Computed values

titanium tin sulfide (TiSn3S8) in R-3m
functional: PET-MAD-S 1.6 (machine-learned potential)
GH: 28.06 GPa
VRH Young's modulus: 70.17 GPa
elastic tensor component C11: 87.72 GPa
elastic tensor component C12: 28.94 GPa
elastic tensor component C13: 23.00 GPa
elastic tensor component C33: 96.34 GPa

yttrium hafnium titanium oxide (Y2HfTiO7) in Cm
functional: SevenNet-l3i5+D3(BJ) (machine-learned potential)
GH: 33.36 GPa
VRH Young's modulus: 91.04 GPa
Poisson's ratio νH in the Hill approximation: 0.365
polycrystalline longitudinal elastic wave velocity vl: 5.595 km s⁻¹
shear sound speed (polycrystalline): 2.582 km s⁻¹
elastic Debye temperature θD: 346.8 K

rock-salt YSe in Fm-3m
functional: PET-OMat-S (machine-learned potential)
GH: 17.04 GPa
VRH Young's modulus: 47.52 GPa
elastic tensor component C11: 179.3 GPa
elastic tensor component C12: 22.34 GPa
elastic tensor component C44: 1.20 GPa
Poisson's ratio νH in the Hill approximation: 0.394

strontium titanium lead oxide (Sr2TiPbO6) in Fm-3m
functional: SevenNet-l3i5 (machine-learned potential)
GH: 63.69 GPa
VRH Young's modulus: 166.3 GPa
elastic tensor component C11: 244.9 GPa
elastic tensor component C12: 91.75 GPa
elastic tensor component C44: 56.29 GPa
Poisson's ratio νH in the Hill approximation: 0.306

strontium zinc silicide (SrZnSi3) in I4mm
functional: PET-MAD-S 1.6 (machine-learned potential)
GH: 28.00 GPa
VRH Young's modulus: 73.61 GPa
elastic tensor component C11: 91.46 GPa
elastic tensor component C12: 62.31 GPa
elastic tensor component C13: 39.15 GPa
elastic tensor component C33: 132.0 GPa

intermetallic CoCu in P63/mmc
functional: PET-OMat-S (machine-learned potential)
GH: 68.14 GPa
VRH Young's modulus: 180.3 GPa
elastic tensor component C11: 289.4 GPa
elastic tensor component C12: 157.3 GPa
elastic tensor component C13: 86.77 GPa
elastic tensor component C33: 294.4 GPa

lithium bismuth titanium oxide (LiBiTi2O6) in P4/mmm
functional: SevenNet-0+D3(BJ) (machine-learned potential)
GH: 70.31 GPa
VRH Young's modulus: 187.2 GPa
elastic tensor component C11: 324.5 GPa
elastic tensor component C12: 107.3 GPa
elastic tensor component C13: 125.2 GPa
elastic tensor component C33: 300.9 GPa

CaHfO2F2 in R3m
functional: SevenNet-0 (machine-learned potential)
GH: 56.93 GPa
VRH Young's modulus: 148.8 GPa
elastic tensor component C11: 216.1 GPa
elastic tensor component C12: 109.5 GPa
elastic tensor component C13: 84.65 GPa
elastic tensor component C33: 180.4 GPa

cesium silver antimony iodide (Cs2AgSbI6) in P4/mmm
functional: PBE+D3
remark: doubtful
GH: 9.67 GPa
VRH Young's modulus: 24.88 GPa
elastic tensor component C11: 44.77 GPa
elastic tensor component C12: 11.86 GPa
elastic tensor component C13: 10.20 GPa
elastic tensor component C33: 26.31 GPa

nickel cadmium oxide (NiCdO4) in Imma
functional: PET-OMAD-S (machine-learned potential)
GH: 20.15 GPa
VRH Young's modulus: 51.99 GPa

intermetallic AgZn in Pm-3m, keeping the MnZn lattice
functional: PET-OMat-S (machine-learned potential)
GH: 48.57 GPa
VRH Young's modulus: 135.2 GPa
elastic tensor component C11: 223.8 GPa
elastic tensor component C12: 199.2 GPa
elastic tensor component C44: 109.7 GPa
Poisson's ratio νH in the Hill approximation: 0.391

tantalum tungsten nitride (TaW5N6) in P3m1
functional: MACE-MPA-0 (machine-learned potential)
GH: 50.17 GPa
VRH Young's modulus: 138.0 GPa
elastic tensor component C11: 295.6 GPa
elastic tensor component C12: 191.9 GPa
elastic tensor component C13: 142.0 GPa
elastic tensor component C33: 192.2 GPa

Ta3PbS6 in P63/mcm
functional: MACE-MPA-0 (machine-learned potential)
GH: 33.64 GPa
VRH Young's modulus: 86.76 GPa
elastic tensor component C11: 159.1 GPa
elastic tensor component C12: 67.64 GPa
elastic tensor component C13: 26.89 GPa
elastic tensor component C33: 93.80 GPa

InGa2PAs2 in I-4m2
functional: MACE-MPA-0 (machine-learned potential)
GH: 30.51 GPa
VRH Young's modulus: 78.93 GPa
elastic tensor component C11: 109.8 GPa
elastic tensor component C12: 26.20 GPa
elastic tensor component C13: 51.50 GPa
elastic tensor component C33: 96.35 GPa

intermetallic IrAgCu in P3m1
functional: PET-OMat-S (machine-learned potential)
GH: 64.97 GPa
VRH Young's modulus: 173.4 GPa
elastic tensor component C11: 321.5 GPa
elastic tensor component C12: 137.4 GPa
elastic tensor component C13: 101.3 GPa
elastic tensor component C33: 262.7 GPa

In3GaYN5 in R3m
functional: PET-OMat-S (machine-learned potential)
GH: 39.86 GPa
VRH Young's modulus: 107.6 GPa
elastic tensor component C11: 186.8 GPa
elastic tensor component C12: 83.18 GPa
elastic tensor component C13: 80.48 GPa
elastic tensor component C33: 218.3 GPa

ordered Ba0.5Sr0.5HfO3 in P4/mmm
functional: PET-MAD-S 1.6 (machine-learned potential)
GH: 104.8 GPa
VRH Young's modulus: 259.2 GPa
Poisson's ratio νH in the Hill approximation: 0.237
polycrystalline longitudinal elastic wave velocity vl: 6.200 km s⁻¹
shear sound speed (polycrystalline): 3.642 km s⁻¹
elastic Debye temperature θD: 495.8 K

zirconium tantalum germanide (ZrTaGe2) in Pmmm
functional: PET-OMAD-S (machine-learned potential)
GH: 55.59 GPa
VRH Young's modulus: 147.5 GPa
Poisson's ratio νH in the Hill approximation: 0.327
polycrystalline longitudinal elastic wave velocity vl: 4.675 km s⁻¹
shear sound speed (polycrystalline): 2.371 km s⁻¹
elastic Debye temperature θD: 304.6 K

WTaO4 in P-421m
functional: PET-OMat-S (machine-learned potential)
remark: doubtful: it relaxed to a cell whose proportions differ from the given one's by over 8%
GH: 77.61 GPa
VRH Young's modulus: 206.7 GPa
elastic tensor component C11: 260.1 GPa
elastic tensor component C12: 185.4 GPa
elastic tensor component C13: 155.5 GPa
elastic tensor component C33: 336.7 GPa

InAl2P2As in Imm2
functional: GFN1-xTB (tight binding)
GH: 25.75 GPa
VRH Young's modulus: 68.55 GPa

CuAu-ordered GaSb0.5As0.5 in P-4m2
functional: DFT (LDA)
GH: 36.33 GPa
VRH Young's modulus: 91.05 GPa
elastic tensor component C11: 115.7 GPa
elastic tensor component C12: 24.48 GPa
elastic tensor component C13: 44.13 GPa
elastic tensor component C33: 95.81 GPa

Ru3NiSi8 in R-3m
functional: PET-OMat-S (machine-learned potential)
GH: 28.43 GPa
VRH Young's modulus: 80.42 GPa
elastic tensor component C11: 180.4 GPa
elastic tensor component C12: 132.4 GPa
elastic tensor component C13: 142.0 GPa
elastic tensor component C33: 239.2 GPa

ordered Cd0.625Hg0.375Te in Cm
functional: Stillinger-Weber (force field)
GH: 17.75 GPa
VRH Young's modulus: 46.73 GPa
Poisson's ratio νH in the Hill approximation: 0.317
polycrystalline longitudinal elastic wave velocity vl: 3.144 km s⁻¹
shear sound speed (polycrystalline): 1.628 km s⁻¹
elastic Debye temperature θD: 167.7 K

niobium tungsten molybdenum silicide (NbW2MoSi8) in P2/m
functional: PET-MAD-S 1.6 (machine-learned potential)
GH: 168.8 GPa
VRH Young's modulus: 388.8 GPa